wurtzite AlN (P63mc), C on N's site next to Hf on Al's site, charge +1, spin 1/2, about C3v symmetry, nucleus: Al with 4 N at 1.89 Å, 4.26 Å from the atom with the most spin, mean of 6 alike by DD-PBE0 on HSE06 geometries => aluminum-27 nuclear quadrupole coupling eQV_zz/h 1.11 MHz, net unpaired spin inside the atomic Voronoi polyhedron 0.002 electrons
HCOOH* → COOH* + H* on Ru(0001) with 1.3 chd per nm², 1.59 nm² cell, chd: 1,3-cyclohexadiene by harmonic transition-state theory on r2SCAN+rVV10//rev-vdW-DF2 (remark: the same calculation in rev-vdW-DF2 missed its lab check on clean surfaces' barriers; the search may have missed a lower arrangement of the layer; any barrier to entering the layer is left out) => base-10 logarithm of the reaction probability per incident gas molecule at 300 °C, if not blocked by the layer 0.0
regular N atom near the interface of nitrided SiO2 on the polar faces of 4H-SiC, 1.0 Å into the 4H-SiC from interface 2, the C face, (000-1), of 4H-SiC against nitrided SiO2, total charge +1, reaction: H in a bond of the channel → H on the interface's N by HSE06 + transition-state theory with a kT/h prefactor (remark: one path at one site in one model; not checked against measurements) => log10 of the reverse-reaction rate per second with zero-point vibrational energy correction, 125 °C 4.1, log10 of the reverse-reaction rate per second with zero-point vibrational energy correction, 400 °C 7.9
monoclinic Ga2O3, defect pair of an interstitial lithium atom and a zinc-for-gallium substitution, most stable configuration of each charge state by hybrid DFT (HSE06) (remark: the supercell may bias an open shell's anisotropy; not checked against measurements) => min eig(P_ij), elastic dipole tensor, q = +2, E_F − E_VBM = 0 (positive for expansion) 9.1 eV, elastic dipole tensor, middle principal component, q = +2, E_F at VBM, positive if the defect expands the lattice 9.2 eV, largest eigenvalue of the defect force-dipole tensor at charge +2, with the Fermi level at the valence band edge (positive when the defect expands the lattice) 21.5 eV
single interstitial Y atom in a-SiBCN:H with 8% H, Fermi energy at midgap by DD-PBE0 on r2SCAN geometries (remark: not checked against measurements; the glass is a bond-switching model; the cell was lower at charge 0, which isn't counted; the guest binds to a flaw of the glass in some cells) => equilibrium charge state 1 e
Hf1 O4 Si1 (I4_1/amd, no. 141), cobalt-for-hafnium substitution, charge -1, spin 2, about C2v symmetry, nucleus: Co with 6 O at 2.03 to 2.12 Å, part of the defect and with the most spin by PBEsol on HSE06 geometries => net unpaired spin inside the atomic Voronoi polyhedron 3.011 electrons
4H-SiC, defect pair of a beryllium-for-silicon substitution and a boron-for-carbon substitution, most stable configuration of each charge state by hybrid DFT (HSE06) (remark: the pair may not be bound; not checked against measurements) => Fermi level above E_V at which the stable charge state changes between -2 and -3, for a hydrostatic volume change of -1.5% 3.074 eV, Fermi level above E_V at which the stable charge state changes between -2 and -3, for a hydrostatic volume change of +1.5% 3.044 eV, ε(-2/-3) − E_VBM at +2% biaxial (001) strain 2.891 eV, thermodynamic transition level (-2/-3) relative to the valence band maximum, uniaxial stress along [100] giving -1% strain, energetically preferred orientation 3.026 eV, thermodynamic transition level (-2/-3) relative to the valence band maximum, uniaxial stress along [100] giving +1% strain, energetically preferred orientation 3.032 eV
EtOH adsorbed on β-Si3N4(0001) with 6.0 Cl and 6.0 NH per nm², coverage 0.67 per nm², reacted: split into C2H5O (on Si) and HCl (with Cl from the surface, unbound), 1 O-H bond opened by rev-vdW-DF2//r2SCAN+rVV10 (remark: not checked against measurements; other products may be lower) => reactive adsorption energy relative to the gas-phase molecule (negative = exothermic) -0.56 eV
reaction Mo((CH3)3CNH)((CH3)3CN)(NH2)* → Mo((CH3)3CNH2)((CH3)3CN)(NH)* on Mo/N-terminated β-Mo2N(001) by RPBE//rev-vdW-DF2 (remark: this method puts whole depositions too far uphill; the program warned about an electronic state) => ΔE_r (each adsorbed species calculated separately) 0.29 eV
cubic SiC (3C, F-43m) doped with 7.6×10²⁰ cm⁻³ Pb (1.56% of the C sites), periodically doped with neutral impurities, r2SCAN cell parameters from before doping, excluding SOC by TASK on r2SCAN geometries (remark: not checked against measurements) => doping-induced valence band edge shift (aligned at the host cores) -0.134 eV, spectral weight retained by the valence band edge 85 %, Pb share of the VB edge 1.1 %, shift of the conduction band minimum on doping, referenced to the host atomic cores -0.037 eV, spectral weight retained by the conduction band edge 96 %, proportion of the CBM wavefunction residing on Pb 1.9 %
substrate-free Hf0.5Zr0.5O2 film with a thickness of 6 cation layers, cut parallel to the (010) plane of the polar Pca21 crystal, polar axis c, Hf and Zr in alternate planes, 2×1 cell, bare, doped with 2 Gd for Hf and 1 O vacancy per 53 Å² cell, dopants in the outermost cation layer by PBEsol on r2SCAN+rVV10 geometries (remark: the same calculation in r2SCAN+rVV10 missed its lab check; the doped film is only metastable with the dopants in the middle; includes a rearrangement of a face with the dopants in the middle) => dopant segregation energy relative to the middle of the slab (negative = favorable) 0.068 eV per Gd
As1 Ga1, gold-for-gallium substitution, N↑ − N↓ equivalent to 1 μB at q = -1 and 0 μB at q = -2 by DD-r2SCAN (remark: such values missed their lab check) => emission FWHM at 0 K for electron capture in charge state -1 0.10 eV, emission bandwidth at 0 K for hole capture by a center of charge -2 0.10 eV
Cl/Al(111) at a coverage of 4.8 atoms/nm², recoil ejection of AlCl from the surface, kick along the outward normal to the group fragment of 1 Al and 1 Cl as a whole, which has 3 Al-Cl bonds to the surface and whose Al lies 2.08 Å below the highest atom, 0.83 nm² cell at 0 K by r2SCAN molecular dynamics (remark: this method missed its lab check on differences between elements' cohesive energies; a weaker kick already tears the group apart; the fragment may still share charge with the slab where its flight was stopped; the threshold for a recoil of one of its atoms alone could be quite different) => recoil ejection threshold for Al leaving as AlCl3 6.57 eV
acetic acid adsorbed on α-cristobalite SiO2(101) with 4.9 OCH3 per nm², molecular adsorption, coverage 0.61 nm⁻² by r2SCAN+rVV10 (remark: distant slab atoms move, so it may depend on the cell's size) => q_ads (Bader, net) -0.03 e, VL shift upon adsorption 0.01 eV
perovskite BaTiO3 with 1 Ce for Ti in 8 formula units, stress-free, space group R3m, pseudocubic axes a ≤ b ≤ c, single domain at 0 K and fixed strain by DFT (PBEsol) (remark: the same calculation in r2SCAN+rVV10 missed its lab check; the cell is polar, so this may be a frozen ferroelectric's response) => c-axis large-signal dielectric constant κ for a ±1 MV/cm field swing 34.4, P(1 MV/cm) − P(0) along c in the stiffer sense 2.77 μC cm⁻², U_stored (1 MV/cm, E ∥ c, stiffer polarity) 1.37 J/cm³, dielectric polarization induced by a c-axis bias of 1 MV/cm of the softer polarity 3.15 μC cm⁻², capacitive energy density at a c-axis field of 1 MV/cm (dielectrically softer polarity) 1.62 J/cm³
HfCl4 + CH3CH2OH → Hf(CH3CH2O)Cl3 + HCl (gas-phase protonolysis) by transition-state theory with Eckart tunneling on PW6B95-D3(BJ)//ωB97X-D3(BJ) (remark: the same calculation in ωB97M-V missed its lab check on rates) => log₁₀ of the rate coefficient in cm³ molecule⁻¹ s⁻¹ at 100 °C in the high-pressure limit -14.2, log₁₀ of the rate coefficient in cm³ molecule⁻¹ s⁻¹ at 200 °C in the high-pressure limit -14.2, log₁₀ of the rate coefficient in cm³ molecule⁻¹ s⁻¹ at 300 °C in the high-pressure limit -14.2, log₁₀ of the rate coefficient in cm³ molecule⁻¹ s⁻¹ at 400 °C in the high-pressure limit -14.1
clean InP(110), etch step *PH2 + *PH → *P + PH3(g) (PH3 forming from PH2 and a neighbouring PH; once the site has reacted with 3 HBr), 1.47 nm² supercell by r2SCAN+rVV10 (remark: other bonds change too; the initial surface may have a lower form; the reference surface relaxed to a lower form) => ZPVE correction to the reaction energy to the isolated products -0.05 eV
zinc-blende ZnS (F-43m), vacancy of S, net spin 1 μB at charge -1 and 0 μB at charge -2 by hybrid DFT (HSE06) => (−2/−1) CTL above the VBM 3.14 eV, (−2/−1) CTL below the CBM 0.24 eV
bixbyite In2O3 (Ia-3, no. 206), bromine-for-oxygen substitution, N↑ − N↓ equivalent to 0 μB at q = +3 and 1 μB at q = +2 by HISS => generalised configuration coordinate offset ΔQ between the +3 and +2 charge states 5.63 amu^½ Å, max. atomic displacement, +3/+2 0.36 Å
In-Ga-Zn oxide (amorphous, 2:1:2 metal atomic ratio), Zn atom (neighbours O at 1.92, 1.97 and 2.14 Å; H at 1.61 Å; nearest metal Ga at 2.97 Å; 1.61 Å from the defect) at an O vacancy holding one H (charge -1; as H on metal; the missing O was bonded to 1 In, 1 Ga and 1 Zn; nearest metals Ga at 1.5 Å, Zn at 1.9 Å, In at 2.0 Å, Zn at 3.4 Å and Zn at 3.7 Å) by LAK ΔSCF on r2SCAN geometries (remark: not checked against measurements; a learned potential made the glass; it may ionize in a larger cell; metals trap two of the electrons, and in HSE06 such forms are almost never as stable as charge +1; without the cell's charged background, about 0.2 eV higher per unit of positive charge) => core-electron binding energy shift ΔCEBE of Zn 2p from the Zn mean in the defect-free film 0.27 eV
otherwise H-saturated Si(110) surface, band of the Si-H stretch of SiH bonded to three Si (3 modes per cell) beside the reacting site before the step SiHCl3(g) → SiHCl2* + Cl* (at two bonded surface atoms (bare Si and bare Si)), 1.3 nm² surface cell by rev-vdW-DF2 => intensity-weighted band centre (harmonic) 2074 cm^-1
Au1 Sn1 (P6_3/mmc, no. 194), NiAs-type phase, under pure shear stress on (0001) along [2-1-10] by DFT (PBEsol) (remark: past the first instability in r2SCAN) => τ_true(γ = 17.5%) 4.30 GPa, τ_true(γ = 21%) 4.75 GPa, τ_true(γ = 22.8%) 4.87 GPa, τ_true(γ = 24.5%) 4.84 GPa, τ_true(γ = 28%) 2.07 GPa
Al substituting for Zr near the a-ZrO2/a-Al2O3 interface, 8-coordinated site (all O) in amorphous ZrO2, 2.7 Å away from interface 1 by TASK (remark: one site in one model; includes a wider rearrangement of the stack; involves a charge at which the stack's own anions bond to each other; not converged with the cell's size; the same calculation in HSE06 missed its lab check) => effective Hubbard correlation energy U of the defect at charge 0 -0.48 eV
the reaction Ni(EtCp)2* → Ni(cyclo[C(CHCH3)CHCHCHCH])(EtCp)* + H* on Al-terminated Ni2Al3(10-11) by rev-vdW-DF2 => breaking C-H bond distance at the TS 1.73 Å, rigid-slab imaginary frequency at the first-order saddle point, given as a positive number 680 cm^-1, net adsorbate charge at the transition state from Bader analysis -1.42 e, ZPE correction to E_a,fwd -0.17 eV
a free-standing (001) film of 6 cation layers cut from monoclinic (P21/c) ZrO2, 2×1 cell, bare, doped with 1 N for O and 1 F for O per 54 Å² cell, dopants in the middle layers by LDA on r2SCAN+rVV10 geometries (remark: not checked against measurements) => N dopant solution energy vs. HF and NH3 taken in and H2O expelled 1.714 eV per N, absolute change in vacuum-level offset upon doping 0.11 eV
CH2NH adsorbed on the ZrAl3(110) surface, D0₂₃ structure, Al-terminated by detailed balance with unit sticking on rev-vdW-DF2 (remark: this method missed its lab check on binding energies) => log10 k_des (s⁻¹) at 200 °C -0.8, log10 k_des (s⁻¹) at 300 °C 2.4, log10 k_des (s⁻¹) at 400 °C 4.7
alpha-Al2O3 (R-3c), La on Al's site next to a vacancy of O, net spin 0 μB at charge 0 and 1 μB at charge -1 by hybrid DFT (HSE06) => generalised configuration coordinate offset ΔQ between the 0 and -1 charge states 2.25 amu^½ Å, max. atomic displacement, 0/-1 0.15 Å
W(110)-(2×1) with 0.5 ML of O in threefold hollow sites, C atom (in C2H6Al; bonded to 3 H and Al; one of 2 alike) of the adsorbed product of the step AlMe3 → AlMe2* + Me*, 0.88 nm⁻² coverage by RPBE ΔSCF on r2SCAN+rVV10 geometries (remark: not checked against measurements; the product may have lower forms) => ΔBE(C 1s) vs. C bonded to 3 H and Al in AlMe3(g) (adsorbate-free surface work function added) -1.23 eV
one He atom on free-standing graphene with a trivacancy by transition-state theory on HSE06-D3(BJ) on r2SCAN+rVV10 geometries (remark: not checked against measurements; assumes that the spin changes freely; rough, by a factor of ten or more; no tunnelling) => log10 of the crossing frequency in s⁻¹ through a single pore from the gas at 1 bar, 25 °C -16.8, log10 of the crossing frequency in s⁻¹ through a single pore from the gas at 1 bar, 400 °C -3.7
Cu (Fm-3m, no. 225), Rh_Cu + N_i defect complex, 3.09 Å pair in a 108-site cell, 3 host atoms common to both first shells, N–Cu coordination number 6 by RPBE on rescaled r2SCAN geometries (remark: not checked against measurements) => E_b (positive if bound) -0.067 eV
substrate-free HfO2 film with a thickness of 6 cation layers, cut parallel to the (010) plane of the polar Pca21 crystal, polarization along c, NH substituted for O on both surfaces, 2 per surface per 26 Å² cell by HSE06 on r2SCAN+rVV10 geometries (remark: not checked against measurements; sensitive to the arrangement of H; the k-mesh can miss a band edge) => EA (bulk band edge, mean of both faces) 0.73 eV
a-InGaZnO4 containing one V_O (cooling rate = 270 K/ps), 168-atom cell, configuration 8 by HSE06 + transition-state theory with r2SCAN prefactors (remark: a learned potential made the glass; not checked against measurements; corrected for the glass's own relaxation) => log10 D (cm²/s) at 100 °C, E_F at the CBM, with trapping in charge state 0 -17.6, log10 D (cm²/s) at 200 °C, E_F at the CBM, with trapping in charge state 0 -14.2, log10 D (cm²/s) at 300 °C, E_F at the CBM, with trapping in charge state 0 -12.0, log10 D (cm²/s) at 400 °C, E_F at the CBM, with trapping in charge state 0 -10.5